r²SCAN + Boltzmann transport with electron-phonon scattering gives CrB-type VB (axes c < a < b) (remark: this method missed its lab check) an a-axis phonon-limited resistivity at 295 K of 13.2 μΩ cm, a ρph along the b axis at 295 K of 8.67 μΩ cm, a c-axis phonon-limited resistivity at 295 K of 8.83 μΩ cm, a 295 K lattice-scattering resistivity ρph (harmonic mean over the three principal axes) of 9.85 μΩ cm and an EMFP at 295 K (ρλ product / phonon-limited resistivity) of 13.6 nm.
BEEF-vdW on rescaled rev-vdW-DF2 geometries gives Mo in place of one Ru atom in the top plane of the stepped Ru(10-15) surface (remark: the same calculation in rev-vdW-DF2 missed its lab check on pure metals) an energy to replace one ruthenium atom with molybdenum using the elemental solids as reservoirs of -0.13 eV and an E_seg (vs. equivalent site 3.9 Å deep, negative when this site is preferred) of 0.21 eV.
HSE06-D3(BJ)//r²SCAN+rVV10 gives the etch step (*Si)2SiCl2 + HCl(g) → (*Si)SiCl3 + *SiH (HCl breaking the Si-Si back bond; once the site has reacted with 1 HCl) on mono-Cl-terminated Si(111), one Cl per top-layer Si (1.15 nm² cell) (remark: r2SCAN+rVV10 missed its lab check on barriers; includes the strain of a crowded layer) an activation energy from the adsorbed state of 2.87 eV, a TS energy relative to separated reactants of 2.69 eV, an Eb,rev of 2.45 eV and a highest overall barrier between any state and a later state on the energy profile of 2.87 eV.
r²SCAN ΔSCF on r²SCAN+rVV10 geometries predicts that an O atom (bonded to H and C, and to Si of the surface) of intact adsorbed MeOH on bare NiSi(010), in the setting Pnma, whose b is the shortest axis (coverage 0.89 per nm²) (remark: not checked against measurements; the thin slab distorts; the surface is metastable, as it has a lower form) has a core-level O 1s binding-energy shift (relative to O bonded to H and C in gaseous MeOH, after adding the adsorbate-free surface's work function) of -0.30 eV, an initial-state part of the O 1s shift (relative to O bonded to H and C in gaseous MeOH, after adding the adsorbate-free surface's work function) of 3.44 eV and a final-state (screening) part of the O 1s shift (relative to O bonded to H and C in gaseous MeOH, after adding the adsorbate-free surface's work function) of -3.74 eV.